Calculated properties

Compound & Space group & System & Theory & Remark & Equilibrium activation energy of diffusion by Os vacancies, from its most stable site (Os-rich) [eV] & Equilibrium activation energy of diffusion by Al vacancies, from its most stable site (Os-rich) [eV] & Equilibrium activation energy of diffusion by Os vacancies, from its most stable site (Al-rich) [eV] & Equilibrium activation energy of diffusion by Al vacancies, from its most stable site (Al-rich) [eV] \\
\hline
cubic OsAl & Pm-3m, no. 221 & Y dissolved, rich limits set by the pure elements or spontaneous vacancies, ignoring other compounds & optB86b-vdW on r²SCAN geometries & the same calculation in r2SCAN missed its lab check; this route is in doubt & 4.03 & 5.62 & 3.13 & 7.67 \\